Formula	System	Method	Remark	Smallest-magnitude principal value of the ⁶⁷Zn hyperfine tensor [MHz]	⁶⁷Zn HFC tensor eigenvalue of intermediate magnitude [MHz]	⁶⁷Zn HFC tensor eigenvalue of greatest magnitude [MHz]
zinc(II) oxide	complex of copper on the zinc site and sulfur on the oxygen site (Cu<sub>Zn</sub>–S<sub>O</sub>), charge +1, spin 1, about Cs symmetry, nucleus: Zn with 4 O at 1.94 to 2.03 Å, 3.03 Å from the atom with the most spin	hybrid DFT (HSE06)	the isotropic part lacks core polarization	-2.61	-3.79	-3.94